Computed values

Compound & System & Functional & Remark & Lowest-energy charge state over the entire Si$_{0.75}$Ge$_{0.25}$ bandgap [e] \\
\hline
Si dangling bond (backed by two Si and one Ge) with added H near the interface of HfO2/SiO2 on Si0.75Ge0.25(001) strained to Si & 0.5 Å into the Si0.75Ge0.25 from interface 1, the upper (001) face of Si0.75Ge0.25 against SiO2 & DFT (r2SCAN) & one site in one model; shallow levels aren't counted; a lower structure may be missing & 0.00 \\
Ge dangling bond (backed by two Si and one Ge) with added H near the interface of SiO2 on relaxed Si0.75Ge0.25(001) & 0.9 Å into the Si0.75Ge0.25 from interface 1 & DFT (r2SCAN) & one site in one model; shallow levels aren't counted; a lower structure may be missing & 0.00 \\